First-principles data

According to HSE06@PBE, ordered Ge₀.₆₂₅Si₀.₃₇₅ [#8] (uniaxially strained by +4.5% along [100]) has a theoretical smallest direct gap of 1.109 eV.
According to GGA-PBEsol, VTaTi₂O₈ [#35] has an energy of formation of -2.91 eV/atom.
At the PET-MAD-S 1.6+D3(BJ) (machine-learned potential) level, AgNbO3 [Fd-3m] shows a longitudinal speed of sound in a polycrystal of 5.535 km/s, a transverse speed of sound in a polycrystal of 2.850 km/s and an elastic Debye temperature of 394.2 K.
According to GGA-PBEsol, ordered W₀.₅Mo₀.₅O₃ [#4] (uniaxially strained by +1.5% along [100]) has a volume of 13.8 Å³/atom.
At the GGA-PBEsol level, Zn2ZrTiO6 [C2/m] shows a mean electron mass of 1.14 m_e.
At the LDA level, VTi₂WO₈ [#35] shows a density of states within about 0.4 eV of the Fermi level of 0.481 states/eV per atom, a spin polarisation near the Fermi level of 32.85 % and a largest spin moment on one atom of 1.330 μB.
At the PET-OMat-S (machine-learned potential) level, Sn2HfGeN4 [Cm] (+2.4% shear strain between [100] and [010]) shows an energy relative to the unstrained cell of 1.129 meV/atom and a shear stress of 0.955 GPa.
At the GGA-PBE level, CdFeCo₂ [#225] (lattice fixed to that of Co₂FeAl) shows a net moment of 1.22 μB/atom.
According to GGA-PBEsol, ordered Sc₀.₅In₀.₅N [#166] (ε_biax = +1.2% in the (0001) plane) (remark: without LO-TO splitting) has a top optical phonon of 566 cm-1.
At the GGA-PBE level, Cu6InSn [P4/mmm] (on the lattice of Ag6InSn) shows a mean distance to the nearest neighbour of 2.985 Å and a mean distance from the Cu site to its 12 nearest neighbours of 3.005 Å.
According to GFN1-xTB (tight binding), ordered Al₀.₇₅Ga₀.₂₅P₀.₂₅As₀.₇₅ [#25] has a volume of 22.0 Å³/atom.
At the GGA-PBE level, Co₂Rh₃Nb₃ [#55] shows an energy of formation of -0.26 eV/atom.